| Formula | Space group | Functional | Computed smallest direct gap [eV] |
|---|---|---|---|
| rhombohedral Ru4GeSi3 | R3, no. 146 | PBE | 0.285 |